DFT results

formula  symmetry  system  theory  result
ordered PtSe₀.₁₂₅S₀.₈₇₅  P1  +1.6% strain applied along the [010] axis  HSE06  computed E_g (direct) 1.266 eV; energy relative to the unstrained structure 1.960 meV/atom; uniaxial stress (+ tensile, − compressive) 2.327 GPa
In₂S₅SeY₂  Cm  -  r2SCAN+D3(BJ)  computed E_g (direct) 1.065 eV
C₁₈H₁₈Cl₂N₂O₂  P1̄  -3% equibiaxial strain in (010)  HSE06+D3(BJ)  computed E_g (direct) 3.858 eV; directional harmonic mean hole mass ⟨1/m_h*⟩⁻¹ 2.862 m_0
AgGa₂NaSe₄  I4̄2m  -  HSE06  computed E_g (direct) 1.489 eV